DFT results

1. AlCl-covered Al/Sc-terminated Al3Sc(111), lateral cell area: 1.16 nm²: rev-vdW-DF2 (remark: lies above a mixture of thinner and denser layers in rev-vdW-DF2) work function of the adsorbate-covered surface at 3.4 per nm² 4.38 eV, work function of the adsorbate-covered surface at 7.7 per nm² 4.96 eV, work function of the adsorbate-covered surface at 8.6 per nm² 5.32 eV, Bader net charge per adsorbed species (mean) at 8.6/nm² -0.16 e
2. lanthanum–hafnium neutral-atom pair in isolation, lowest state found, a positive value means Hf is the positive end of the dipole: scalar-relativistic r2SCAN μ at 1.5 Å separation -1.62 D, μ at 1.6 Å separation -1.34 D, μ at 1.8 Å separation -1.18 D, μ at 2 Å separation -2.40 D, μ at 2.2 Å separation -4.73 D, μ at 2.4 Å separation -4.56 D
3. Cu2SrSi2 (I4/mmm): DFT-HSE06 (remark: not checked against measurements) ρ₀λ product along a (constant mean free path approximation) 13.9 ×10⁻¹⁶ Ω m², (ρ₀λ)_c, constant mean free path 10.3 ×10⁻¹⁶ Ω m², (ρ₀λ)_avg, average over transport directions, constant mean free path 12.5 ×10⁻¹⁶ Ω m²
4. gas-phase dissociative electron attachment e⁻ + tBuNHNH2 → CH3C(CH2)(CH3)NHNH2 + H⁻, parent molecule: tert-butylhydrazine: ωB97M-V//ωB97X-D3(BJ) (remark: not checked against measurements) 0 K thermochemical limit for the reaction 3.55 eV
5. clean Ru(0001) surface, C atom (bonded to 3 F, and to Ru of the surface) of intact adsorbed CF3, θ = 0.99 nm⁻²: r2SCAN+rVV10 smallest bonded C–F distance 1.33 angstrom, maximum C–F bond length 1.42 angstrom, C–Ru bond length to the surface 2.09 angstrom, z coordinate relative to the highest non-hydrogen atom of the slab without adsorbate 2.0 angstrom
6. AlMe2Cl adsorbed on bare β-Si3N4(0001), 0.67 intact molecules per nm²: RPBE-D3//r2SCAN+rVV10 (remark: not checked against measurements; the surface is metastable, as it has a lower form; at best metastable, as a reacted form is lower in r2SCAN+rVV10) ΔE_ads relative to ½ [Al(CH3)2Cl]2(g) -2.97 eV
7. Nb (Im-3m), free-standing 1.88 nm thick (110) film, 8 atomic layers, 300 K, current along [1-1-1]: PBEsol + non-self-consistent spin-orbit coupling on rescaled r2SCAN geometries (remark: not checked against measurements) ballistic conductance per unit width G/W 34.1 G₀/nm, Sharvin conductance per unit cross section GSh/A 1.42 ×10¹⁵ S/m², ballistic conductance per unit area relative to bulk 0.743, fraction of bulk conductivity at the same constant scattering time 0.614
8. methyl-functionalized amorphous SiO2 (model of SiOCH) with 2.8 Si-CH3/nm² and 1.4 OH/nm², reaction O-H* + BuCCH → O-(BuCCH·H)* (BuCCH = 1-hexyne), 1.45 nm² supercell, gas pressure 10 Pa: transition-state theory on r2SCAN+rVV10 (remark: this method missed its lab check on sticking probabilities; one patch of a glass that a learned potential made; the slab may have a lower form) log10(net TOF / s⁻¹) at 150 °C, without competing reactions -15.6, log10(net TOF / s⁻¹) at 250 °C, without competing reactions -12.8, log10(net TOF / s⁻¹) at 350 °C, without competing reactions -10.9, log10(net TOF / s⁻¹) at 450 °C, without competing reactions -9.5
9. the aqueous cleavage of the Si-H bond of Si(OSiH3)3-H (a cluster model of silicon's native oxide) by H3PO4, 3 further explicit waters, etchant at 1 mol/L, associative path: r2SCAN-D4/SMD//B3LYP-D4 (remark: this method missed its lab check; the change with temperature is unreliable) log10(k_Eyring/s⁻¹) per bond at 80 °C with 1 mol/L etchant -1.9, log10(k_Eyring/s⁻¹) per bond at 160 °C with 1 mol/L etchant -1.4
10. decomposition of surface-bound HCOOH to surface-bound COOH and H on Rh(111) with 6.0 coadsorbed CO per nm², lateral cell area: 1.01 nm²: harmonic transition-state theory on RPBE//rev-vdW-DF2 log₁₀ of the forward rate constant kf (s⁻¹) at 200 °C 4.6, log₁₀ of the forward rate constant kf (s⁻¹) at 300 °C 5.8, log₁₀ of the forward rate constant kf (s⁻¹) at 400 °C 6.7, log10 of the reverse rate constant in s⁻¹ at 300 °C, per site at unit coverages 4.5
11. OH-terminated m-HfO2(-111) (terminal OH: 2.3 nm⁻², bridging OH: 2.3 nm⁻²), N atom (bonded to 2 C and Zr; accepting an H bond from O; one of 2 alike) of intact adsorbed ZrCp(NMe2)3, θ = 0.76 nm⁻²: HSE06 ΔSCF on r2SCAN+rVV10 geometries (remark: its lab check passed, but had no case like this) N 1s core-electron binding energy (CEBE) from the adsorbate-free substrate's vacuum level on a scale anchored to one measured line 403.14 eV
12. gas-phase reaction AlCl2(NiPr2) → AlHCl2 + iPrN=CMe2: r2SCAN-D4//PBE0-D3(BJ) (remark: not checked against measurements) reaction enthalpy change, ΔH_rxn (298 K) 153.3 kJ/mol